Computed values

## TlIn4I5 (Immm)
GAM results
formation energy from the elements: -0.7 eV atom⁻¹

## CrB-type titanium monoboride
LDA results
formation energy from the elements: -0.9 eV atom⁻¹
lab value: TiB (orthorhombic, Pnma): formation enthalpy -160.2 kJ/mol (298 K)

## PbSi4GeC4 (Cm)
PET-OMat-S (machine-learned potential) results
formation energy from the elements: 0.3 eV atom⁻¹

## C3GeNbW (P3m1)
RPA@r2SCAN results
formation energy from the elements: 0.5 eV atom⁻¹

## AgAlGa2La (I-4m2)
HSE06 results
formation energy from the elements: -0.6 eV atom⁻¹

## Ga3PSb2 (Pmm2)
TM results
remark: doubtful: it includes the strain energy of another functional's geometry
formation energy from the elements: -0.1 eV atom⁻¹

## CuGeP3Si (Cm)
PBEsol results
formation energy from the elements: -0.2 eV atom⁻¹

## CsRbGeCl4 (I4mm)
LDA results
formation energy from the elements: -1.7 eV atom⁻¹

## MgS4Te2Zn5 (Cm)
PBEsol results
formation energy from the elements: -0.7 eV atom⁻¹

## Ba2Pt (R-3m)
LAK results
remark: doubtful: it includes the strain energy of another functional's geometry
formation energy from the elements: -0.8 eV atom⁻¹

## Pb7Se2Te5 (C2/m)
rVV10 results
remark: doubtful: it includes the strain energy of another functional's geometry
formation energy from the elements: -0.4 eV atom⁻¹

## Cu2ScY (Fm-3m)
PBEsol results
formation energy from the elements: -0.2 eV atom⁻¹